Si dangling bond back-bonded to three Si atoms near the HfSiO4/Si(001) interface, 0.5 Å into the Si from interface 2, the lower (001) face of Si against HfSiO4, total charge +1, reaction: Si-H → bare Si + H in a nearby bond
functional: r2SCAN + transition-state theory with a kT/h prefactor
remark: one path at one site in one model; the same calculation in HSE06 missed its lab check
log10 of the zero-point-corrected reverse rate per second (at 125 °C): 7.4
log10 of the zero-point-corrected reverse rate per second (at 400 °C): 9.9